Crystal; Theory; Remark; Computed band gap including tail states [eV]
melt-quenched amorphous Si15.2La14.4Al7.4O63; r2SCAN meta-GGA; a learned potential made the glass; 4.48